First-principles data

amorphous InGaZnO4 of low density (5.53 g/cm³), Ga atom (bonded to 4 O; 3.65 Å from the defect) at an O vacancy (charge 0; the missing O was bonded to 3 In and 1 Zn; nearest metals In at 1.7 Å, Zn at 2.0 Å, In at 2.5 Å, In at 2.9 Å and In at 2.9 Å) by LAK on r2SCAN geometries (remark: such values missed their lab check; a learned potential made the glass) -> ⁷¹Ga quadrupole coupling C_Q (eQV_zz/h) 13.5 MHz
amorphous multicomponent oxide with In, Ga and Zn cations in a mole ratio of 10:1:1, Ga atom (bonded to 4 O; 3.46 Å from the defect) at interstitial H (charge -1; as a hydroxyl; nearest metals Ga at 2.4 Å, In at 2.4 Å, Zn at 2.6 Å, In at 2.8 Å and In at 3.1 Å) by LAK on r2SCAN geometries (remark: such values missed their lab check; a learned potential made the glass; metals trap two of the electrons, and in HSE06 such forms are almost never as stable as charge +1; includes a lasting rearrangement of the glass; the sign means little, as η is near 1) -> ⁷¹Ga quadrupole coupling C_Q (eQV_zz/h) -16.6 MHz
Ga-Zn-O in the amorphous phase (Ga:Zn at. ratio 1:1), Ga atom (bonded to 4 O; 2.48 Å from the defect) at interstitial H (charge -1; as a hydroxyl; nearest metals Ga at 2.5 Å, Ga at 2.5 Å, Zn at 2.5 Å, Zn at 2.6 Å and Zn at 2.8 Å) by LAK on r2SCAN geometries (remark: such values missed their lab check; a learned potential made the glass; metals trap two of the electrons, and in HSE06 such forms are almost never as stable as charge +1) -> ⁷¹Ga quadrupole coupling C_Q (eQV_zz/h) -18.4 MHz
Ga-Zn-O in the amorphous phase (Ga:Zn at. ratio 5:1), Ga atom (bonded to 4 O at 1.81 to 1.85 Å), defect-free, quenched sample 1 by HSE06 on r2SCAN geometries (remark: such values missed their lab check; a learned potential made the glass) -> ⁷¹Ga quadrupole coupling C_Q (eQV_zz/h) -10.0 MHz